DFT results

When a neutral Ge monovacancy (site 5 of 5) in Sn2Ge5Si5 (space group P3m1, no. 156) (cell size N_atoms = 36) is calculated with DFT (PBE), the average nearest-neighbor outward relaxation at the defect site is -0.224 angstrom and the displacement d_max of the most displaced host atom is 0.457 angstrom. When a neutral Ga-on-As antisite defect (site 6 of 8) in ordered Ga0.5Al0.5As (space group P3m1, no. 156) (cell size N_atoms = 48) is calculated with r2SCAN meta-GGA, the average nearest-neighbor outward relaxation at the defect site is 0.013 angstrom and the displacement d_max of the most displaced host atom is 0.115 angstrom. We ran PBE+D3(BJ) on a neutral S monovacancy (site 2 of 2) in SnSSe (space group P3m1, no. 156) (cell size N_atoms = 24) and found that its average nearest-neighbor outward relaxation at the defect site is 0.025 angstrom and its displacement d_max of the most displaced host atom is 0.702 angstrom. We ran DFT (PBE) on a neutral Ga monovacancy (site 1 of 2) in ordered In0.6Ga0.4P0.2As0.8 (space group Cm, no. 8) (cell size N_atoms = 30) and found that its average nearest-neighbor outward relaxation at the defect site is -0.205 angstrom and its displacement d_max of the most displaced host atom is 0.575 angstrom. When a neutral Ag vacancy in Ag (space group Fm-3m) (27-atom cell) is calculated with DFT (PBE), the average nearest-neighbor outward relaxation at the defect site is -0.032 angstrom and the displacement d_max of the most displaced host atom is 0.032 angstrom. When a neutral Ta-on-W antisite defect in TaWC2 (space group P-6m2, no. 187) (cell size N_atoms = 32) is calculated with DFT (PBEsol), the average nearest-neighbor outward relaxation at the defect site is 0.018 angstrom and the displacement d_max of the most displaced host atom is 0.025 angstrom. When a neutral Se-on-W antisite defect in TaWSSe3 (space group P3m1, no. 156) (cell size N_atoms = 24) is calculated with r2SCAN+D3(BJ), the average nearest-neighbor outward relaxation at the defect site is 0.109 angstrom and the displacement d_max of the most displaced host atom is 0.178 angstrom. When a neutral Al monovacancy (3-fold site) in Sr5Al9 (space group R-3m, no. 166) (cell size N_atoms = 28) is calculated with DFT (PBE), the average nearest-neighbor outward relaxation at the defect site is -0.059 angstrom and the displacement d_max of the most displaced host atom is 0.156 angstrom. When a neutral Sr vacancy in Li2Sr2Mg2O5 (space group P-3m1) (33-atom cell) is calculated with DFT (PBE), the average nearest-neighbor outward relaxation at the defect site is 0.158 angstrom and the displacement d_max of the most displaced host atom is 0.190 angstrom. We ran PBE+D3(BJ) on a neutral S-on-Mo antisite in WMoSSe3 (space group P3m1) (24-atom cell) and found that its average nearest-neighbor outward relaxation at the defect site is 0.088 angstrom and its displacement d_max of the most displaced host atom is 0.130 angstrom. When a neutral Si vacancy in Ni3Si (space group P4/mmm) (under +2% of biaxial strain in the (001) plane, 32-atom cell) is calculated with DFT (PBEsol), the average nearest-neighbor outward relaxation at the defect site is 0.011 angstrom and the displacement d_max of the most displaced host atom is 0.077 angstrom. We ran r2SCAN meta-GGA on a neutral Ga monovacancy in ordered In0.5Ga0.5Te (space group R-3m, no. 166) (cell size N_atoms = 28) and found that its average nearest-neighbor outward relaxation at the defect site is 0.008 angstrom and its displacement d_max of the most displaced host atom is 0.085 angstrom. We ran DFT (PBEsol) on a neutral Sb monovacancy (site 6 of 6) in ordered In0.125Ga0.5Al0.375Sb0.75As0.25 (space group Pm, no. 6) (cell size N_atoms = 32) and found that its average nearest-neighbor outward relaxation at the defect site is -0.260 angstrom and its displacement d_max of the most displaced host atom is 0.772 angstrom. When a neutral Si monovacancy (site 5 of 5) in SnSi5 (space group P3m1, no. 156) (cell size N_atoms = 24) is calculated with DFT (PBEsol), the average nearest-neighbor outward relaxation at the defect site is -0.348 angstrom and the displacement d_max of the most displaced host atom is 0.422 angstrom. We ran DFT (PBEsol) on a neutral Al monovacancy (site 1 of 3) in ordered In0.25Al0.75N (space group P3m1, no. 156) (cell size N_atoms = 32) and found that its average nearest-neighbor outward relaxation at the defect site is 0.224 angstrom and its displacement d_max of the most displaced host atom is 0.229 angstrom. When a neutral Ge-on-Si antisite defect (site 4 of 9) in ordered Si2.25Ge0.75N4 (space group P1, no. 1) (cell size N_atoms = 28) is calculated with DFT (PBEsol), the average nearest-neighbor outward relaxation at the defect site is 0.079 angstrom and the displacement d_max of the most displaced host atom is 0.092 angstrom. We ran DFT (PBE) on a neutral W monovacancy in ordered Mo0.5W0.5O3 (space group P4mm, no. 99) (cell size N_atoms = 32) and found that its average nearest-neighbor outward relaxation at the defect site is 0.005 angstrom and its displacement d_max of the most displaced host atom is 0.294 angstrom. When a neutral N monovacancy (next to 6 Ti) in ordered Hf0.25Ti0.75N (space group R-3m, no. 166) (cell size N_atoms = 32) is calculated with r2SCAN meta-GGA, the average nearest-neighbor outward relaxation at the defect site is 0.072 angstrom and the displacement d_max of the most displaced host atom is 0.073 angstrom. When a neutral Ta-on-Al antisite (next to 8 Al and 4 Ta) in Ta2AgAl5 (space group P4/mmm) (32-atom cell) is calculated with r2SCAN meta-GGA, the average nearest-neighbor outward relaxation at the defect site is 0.024 angstrom and the displacement d_max of the most displaced host atom is 0.075 angstrom. When a neutral P vacancy (next to 6 Cr) in WCr2P3 (space group P-6m2) (24-atom cell) is calculated with DFT (PBEsol), the average nearest-neighbor outward relaxation at the defect site is 0.038 angstrom and the displacement d_max of the most displaced host atom is 0.098 angstrom. We ran DFT (PBE) on a neutral P-on-As antisite in InGa3P3As (space group P3m1) (32-atom cell) and found that its average nearest-neighbor outward relaxation at the defect site is -0.059 angstrom and its displacement d_max of the most displaced host atom is 0.070 angstrom. When a neutral As-on-Cu antisite defect in CuGeAs (space group F-43m, no. 216) (cell size N_atoms = 24) is calculated with DFT-LDA, the average nearest-neighbor outward relaxation at the defect site is 0.133 angstrom and the displacement d_max of the most displaced host atom is 0.139 angstrom. When a neutral Ru-on-Al antisite defect in RuCuAl (space group Fmmm, no. 69) (cell size N_atoms = 24) is calculated with DFT (PBE), the average nearest-neighbor outward relaxation at the defect site is 0.092 angstrom and the displacement d_max of the most displaced host atom is 0.693 angstrom. When a neutral Ti-on-Sr antisite in cubic SrTiO3 (space group Pm-3m) (35-atom cell) is calculated with DFT (PBEsol), the average nearest-neighbor outward relaxation at the defect site is -0.054 angstrom and the displacement d_max of the most displaced host atom is 0.100 angstrom. We ran r2SCAN+D3(BJ) on a neutral Se-on-S antisite (site 2 of 3) in TiMoS3Se (space group P3m1) (24-atom cell) and found that its average nearest-neighbor outward relaxation at the defect site is 0.029 angstrom and its displacement d_max of the most displaced host atom is 0.041 angstrom. We ran r2SCAN+rVV10 on a neutral Mo-on-W antisite defect (site 1 of 2) in ordered W0.5Mo0.5SeTe (space group P3m1, no. 156) (cell size N_atoms = 36) and found that its average nearest-neighbor outward relaxation at the defect site is 0.000 angstrom and its displacement d_max of the most displaced host atom is 0.008 angstrom. When a neutral Cd-on-Au antisite defect in Li2AuCd (space group Fm-3m, no. 225) (cell size N_atoms = 32) is calculated with r2SCAN meta-GGA, the average nearest-neighbor outward relaxation at the defect site is 0.067 angstrom and the displacement d_max of the most displaced host atom is 0.067 angstrom. When a neutral Br-on-Sr antisite defect in SrBr2 (space group Pnma, no. 62) (cell size N_atoms = 24) is calculated with DFT (PBE), the average nearest-neighbor outward relaxation at the defect site is 0.092 angstrom and the displacement d_max of the most displaced host atom is 0.411 angstrom. When a neutral Al monovacancy in GaAlNP (space group P3m1, no. 156) (cell size N_atoms = 36) is calculated with DFT (PBEsol), the average nearest-neighbor outward relaxation at the defect site is 0.445 angstrom and the displacement d_max of the most displaced host atom is 0.448 angstrom. We ran DFT (PBE) on a neutral O vacancy in CaO (space group I4/mmm) (under +3% of biaxial strain in the (001) plane, 32-atom cell) and found that its average nearest-neighbor outward relaxation at the defect site is 0.064 angstrom and its displacement d_max of the most displaced host atom is 0.077 angstrom. When a neutral Al monovacancy in LaYAl2O6 (space group R32, no. 155) (cell size N_atoms = 40) is calculated with DFT (PBE), the average nearest-neighbor outward relaxation at the defect site is 0.144 angstrom and the displacement d_max of the most displaced host atom is 0.608 angstrom. When a neutral Nb monovacancy (next to 2 C and 4 N) in Nb2WCN2 (space group Amm2, no. 38) (cell size N_atoms = 30) is calculated with DFT (PBEsol), the average nearest-neighbor outward relaxation at the defect site is 0.117 angstrom and the displacement d_max of the most displaced host atom is 0.157 angstrom.